DFT results

The (210) surface of ZnAl4S7 (space group Pmn21) was studied in r2SCAN+rVV10 (remark: perhaps lowered by a distortion), where its γ_surf equals 0.48 J/m2. a Zn2MgO3(010) slab (space group Cmc2_1, orthorhombic) was studied in r2SCAN+rVV10, where its γ_surf equals 1.39 J/m2. Within r²SCAN, Sc4Te2Se (space group R-3m) (remark: the magnetic order is undecided) is found to have a net magnetization of 0.17 μB/atom. Within r²SCAN, Pd3Al2 (space group I4/mmm) is found to have a shear modulus of elasticity of 53 GPa and an E of 145 GPa.